{"formula": "rhombohedral magnesium titanium carbide MgTi2C", "sg": "R3m, no. 160", "xc": "r²SCAN+D3(BJ)", "DOS near EF (about ±0.4 eV) [states/eV per atom]": 0.682}
{"formula": "orthorhombic MgZr3Ir2NiGa2", "sg": "Amm2, no. 38", "xc": "SevenNet-0 (machine-learned potential)", "mean atomic volume [Å3/atom]": 17}
{"formula": "orthorhombic zirconium titanium tungsten silicide ZrTiWSi2", "sg": "Cmmm, no. 65", "xc": "PET-OMAD-S (machine-learned potential)", "mean atomic volume [Å3/atom]": 16}
{"formula": "CuZn2AlTe4", "sg": "I-42m", "xc": "HSE06", "cell parameter a [angstrom]": 6.108, "unit cell dimension c [angstrom]": 12.15}